First-principles data

PET-OMat-S (machine-learned potential) run on Nb2Ru (space group P-3m1), (10-10) surface, 11.7 Å film finished: E_surf = 2.4 J/m^2
DFT-HSE06 run on Ti5Ru4Al (space group P4/mmm, tetragonal), (110) face, t_film = 6.5 Å (remark: doubtful: it includes the strain energy of another functional's geometry) finished: E_surf = 2.6 J/m^2
DFT-PBEsol run on Zn2GaPN4 (space group I-4), (100) surface, 4.5 Å film finished: E_surf = 2.4 J/m^2
DFT (LDA) run on NiTi (space group P21/m), (001) surface, 18.6 Å film (remark: doubtful: it includes the strain energy of another functional's geometry) finished: E_surf = 2.0 J/m^2
DFT (LDA) run on Y3Fe2B2N3 (space group I4/mmm), (100) surface, 5.1 Å film (remark: doubtful: it includes the strain energy of another functional's geometry) finished: E_surf = 2.9 J/m^2
DFT-HSE06 run on BaCoTe2O8 (space group C2/m, monoclinic), (100) face, t_film = 8.4 Å finished: E_surf = 0.7 J/m^2
MACE-MPA-0 (machine-learned potential) run on GaAl3AsSb3 (space group P3m1, trigonal), (11-20) face, t_film = 8.5 Å finished: E_surf = 0.4 J/m^2
MACE-MPA-0 (machine-learned potential) run on BiRhO3 (space group Pnma), (001) surface, 8.0 Å film finished: E_surf = 0.8 J/m^2
DFT-r2SCAN run on IrRh (space group Pmmn, orthorhombic), (110) face, t_film = 4.4 Å finished: E_surf = 2.4 J/m^2
DFT (LDA) run on La2Cu2GeSn (space group P-6m2, hexagonal), (11-20) face, t_film = 4.4 Å (remark: doubtful: it includes the strain energy of another functional's geometry) finished: E_surf = 1.2 J/m^2
DFT-r2SCAN run on Pt4Si (space group P4/nmm), (100) surface, 7.9 Å film finished: E_surf = 1.8 J/m^2
DFT-PBEsol run on Ba2HfO4 (space group I4/mmm), (001) surface, 13.3 Å film finished: E_surf = 0.6 J/m^2
r2SCAN+SOC run on scheelite SrWO4 (space group I4_1/a, tetragonal), (101) face, t_film = 4.9 Å (remark: doubtful: it includes the strain energy of another functional's geometry) finished: E_surf = 0.5 J/m^2
DFT-r2SCAN run on TiGeO4 (space group C2/m, monoclinic), (100) face, t_film = 9.3 Å finished: E_surf = 1.3 J/m^2
OFR2 run on NiZnAs (space group P4/nmm, tetragonal), (001) face, t_film = 22.1 Å (remark: doubtful: it includes the strain energy of another functional's geometry) finished: E_surf = 1.0 J/m^2
DFT-HSE06 run on TiIrGe (space group P-6m2, hexagonal), (11-20) face, t_film = 4.2 Å (remark: doubtful: it includes the strain energy of another functional's geometry) finished: E_surf = 2.0 J/m^2
MS-B86bl run on U3Si (space group I4/mcm, tetragonal), (101) face, t_film = 7.3 Å (remark: doubtful: it includes the strain energy of another functional's geometry) finished: E_surf = 1.9 J/m^2
SevenNet-0 (machine-learned potential) run on Sr2MgZnBi4 (space group I-4m2, tetragonal), (100) face, t_film = 11.4 Å finished: E_surf = 0.4 J/m^2
MACE-MPA-0 (machine-learned potential) run on Nb4BSi (space group P4/mcc, tetragonal), (101) face, t_film = 5.7 Å finished: E_surf = 2.4 J/m^2
DFT-HSE06 run on In2Se (space group P-3m1, trigonal), (10-10) face, t_film = 10.5 Å (remark: doubtful: it includes the strain energy of another functional's geometry) finished: E_surf = 0.2 J/m^2
PET-OMAD-S (machine-learned potential) run on Y3GeTe2 (space group P-3m1, trigonal), (11-20) face, t_film = 8.5 Å finished: E_surf = 1.0 J/m^2
DFT-r2SCAN run on YTiF6 (space group Fm-3m), (001) surface, 8.2 Å film (remark: doubtful: the reference from which the result counts may be unsound) finished: E_surf = 0.4 J/m^2
MACE-MPA-0 (machine-learned potential) run on BaSrZr2O6 (space group I-42m, tetragonal), (100) face, t_film = 11.6 Å finished: E_surf = 1.0 J/m^2
DFT-r2SCAN run on SrSn2Ge2 (space group P-3m1), (11-20) surface, 9.6 Å film finished: E_surf = 0.5 J/m^2
HISS run on GaAl3P2As2 (space group P3m1), (11-20) surface, 5.9 Å film (remark: doubtful: it includes the strain energy of another functional's geometry) finished: E_surf = 0.9 J/m^2
N12 run on Zr5VRu4 (space group P4/mmm, tetragonal), (110) face, t_film = 9.1 Å (remark: doubtful: it includes the strain energy of another functional's geometry) finished: E_surf = 2.2 J/m^2
DFT-HSE06 run on Ga3N2P (space group Cmc2_1, orthorhombic), (110) face, t_film = 10.2 Å finished: E_surf = 1.0 J/m^2
PET-OMat-S (machine-learned potential) run on Sc4Co2Cu (space group R-3m, rhombohedral), (10-11) face, t_film = 11.2 Å finished: E_surf = 1.4 J/m^2
EAM (force field) run on PtAu (space group Cmmm), (100) surface, 5.6 Å film finished: E_surf = 1.6 J/m^2
HSE03 run on Fe4PdNi5 (space group Pmmm, orthorhombic), (110) face, t_film = 6.1 Å (remark: doubtful: it includes the strain energy of another functional's geometry) finished: E_surf = 1.8 J/m^2
r2SCAN+D3(BJ)-ATM run on BaCaSi (space group Pnma, orthorhombic), (010) face, t_film = 5.0 Å finished: E_surf = 0.6 J/m^2
DFT-PBEsol run on HgZn2SSe2 (space group Cm, monoclinic), (010) face, t_film = 4.0 Å finished: E_surf = 0.3 J/m^2